Computed values

ZnTe (F-43m), interstitial H, charge -1 by HSE06 hybrid DFT (remark: rough, as an atom is too loosely held to be harmonic) -> spring constant along the line from hydrogen to the 6th closest tellurium atom 0.3 eV/Å²